Task: estimate the r²SCAN-L result for orthorhombic La2YC3O9F3 in Amm2 (remark: doubtful: the cell and its end members may not have kept one structure).
Answer: energy of mixing from LaCO3F and YCO3F in the P-62m structure 6.626 meV/atom